Formula  Symmetry  Case  Theory  Remark  Result
HfSe2  -  V(Se)⁰ in a sheet, 36-atom cell, Hf-rich  LDA  doubtful: it includes the strain energy of another functional's geometry  defect formation energy 1.27 eV
Cd2SSe (11-20)  R3m  4.3 Å film  LDA  -  CBM depth below vacuum 4.25 eV
TiMo6  P-1  V(Mo)⁰ (next to 8 Mo), 28-atom cell  PBEsol  -  electronic DOS in a window of about ±0.4 eV centered on the Fermi energy 0.757 states/eV per atom
GeSe2 (110)  I-42d  6.4 Å film  HSE06@PBE  -  CBM depth below vacuum 4.17 eV